zinc-blende zirconium carbide (F-43m) was studied in DFT-LDA, where its bulk modulus K equals 160 GPa. As measured, ZrC (Fm-3m) has a bulk modulus of 220 GPa (single crystal, 298 K).
WNb5 (P2/m) was studied in MACE-MPA-0 (machine-learned potential), where its bulk modulus K equals 200 GPa.
HfNbCN (P4/mmm) was studied in PET-OMAD-S (machine-learned potential), where its bulk modulus K equals 264 GPa.
Within MACE-MPA-0+D3(BJ) (machine-learned potential), Ba2YBiO6 (P4/mmm) is found to have a bulk modulus K of 112 GPa.
Within PET-OMat-S (machine-learned potential), MnIn2TiO6 (P-6m2) is found to have a bulk modulus K of 107 GPa.
Within GGA-PBE, KScSTe (R3m) is found to have a bulk modulus K of 39 GPa.
Mg2Cl3Br (P3m1) was studied in DFT-LDA, where its bulk modulus K equals 28 GPa.
Ga2AlSbAs2 (I-4m2) was studied in GGA-PBE, where its bulk modulus K equals 56 GPa.
Within GGA-PBEsol, trigonal tellurium is found to have a bulk modulus K of 37 GPa. In experiments on it, the bulk modulus is 23 GPa (measurement temperature between 1 and 300 K).
Within MACE-MPA-0 (machine-learned potential), ZrS2O6 (Pa-3) is found to have a bulk modulus K of 63 GPa.
MgCdZnTe3 (P3m1) was studied in SevenNet-l3i5 (machine-learned potential), where its bulk modulus K equals 36 GPa.
Within MACE-MPA-0+D3(BJ) (machine-learned potential), Cd3S3O10 (P2_1) is found to have a bulk modulus K of 52 GPa.
Within GGA-PBEsol, Hg3SeTe2 (I-4m2) is found to have a bulk modulus K of 45 GPa.
In2SeS (P-6m2) was studied in MACE-MPA-0+D3(BJ) (machine-learned potential), where its bulk modulus K equals 33 GPa.
Within PET-MAD-S 1.6+D3(BJ) (machine-learned potential), YGaAlN3 (Cm) is found to have a bulk modulus K of 172 GPa.
Pb2SiC (Cm) was studied in PET-OMAD-S (machine-learned potential), where its bulk modulus K equals 55 GPa.
PbFe2TiO6 (R3) was studied in CHGNet 0.3.0 (machine-learned potential), where its bulk modulus K equals 135 GPa.
Within r²SCAN, magnesium germanium nitride (MgGeN2) (R3m) is found to have a bulk modulus K of 147 GPa.
Within PET-MAD-S 1.6 (machine-learned potential), PbHgF3 (R3c) is found to have a bulk modulus K of 45 GPa.
Within PET-OMAD-S (machine-learned potential), wurtzite InAs (P63mc) is found to have a bulk modulus K of 52 GPa. Experimentally, InAs (zincblende, F-43m) has a bulk modulus of 60 GPa.
K3Cl2Br (I4/mmm) was studied in PET-OMAD-S (machine-learned potential), where its bulk modulus K equals 17 GPa.
Within SevenNet-l3i5 (machine-learned potential), TiAl2NbCo8 (P3m1) is found to have a bulk modulus K of 186 GPa.
PbGe (F-43m) was studied in GGA-PBE, where its bulk modulus K equals 36 GPa.
Within PET-OMAD-S (machine-learned potential), PbGe3 (R3m) is found to have a bulk modulus K of 48 GPa.